Calculated properties

With PBE+D3, we obtain for zinc tin nitride [R3m] a volume of 14.1 Å³/atom.

Calculations on In3As2Sb [Imm2] with DFT (PBEsol) yield a formation energy of -0.14 eV/atom.